Ca₃IrZn₃ (C2/m, monoclinic) by DFT-r2SCAN => permittivity at 633 nm (ε1) -6.5, permittivity at 633 nm (ε2) 14
Tl₃ZrBr₆ (P2₁/c, monoclinic) by r²SCAN+rVV10 => field gradient Vzz (Zr) 9.96 ×10²¹ V/m², field gradient's asymmetry (Zr) 0.35, quadrupole coupling size (Zr) 42.4 MHz, highest NQR line (Zr) 12.4 MHz
Ca₃Mg₅ (Cmmm, orthorhombic) by DFT-r2SCAN => mean Bader basin volume (Ca) 17.8 Å³, mean Bader basin volume (Mg) 35.9 Å³
Ca5Pd3 (I4/mcm) by DFT-r2SCAN => absorption of a small sphere in water (400 to 700 nm) 34 μm²/μm³, absorption of a small sphere in water (700 to 1350 nm) 7.0 μm²/μm³
Ni6SnSb (P4/mmm) by DFT-r2SCAN => mean Bader charge (Ni) -0.15 e, mean Bader charge (Sn) 0.56 e, mean Bader charge (Sb) 0.34 e
IrSnAs (P2₁/c, monoclinic) by DFT-HSE06 => calculated band gap 0.0 eV
Ba8AgBi5 (I-4) by r²SCAN+rVV10 => elastic constant (C11) 55.5 GPa, elastic constant (C12) 10.9 GPa, elastic constant (C13) 11.7 GPa, elastic constant (C33) 54.0 GPa, elastic constant (C44) 12.4 GPa, elastic constant (C66) 12.9 GPa
ZrTaCo₄ (F4̄3m, cubic) by DFT-r2SCAN => calculated band gap with spin-orbit coupling 0.00 eV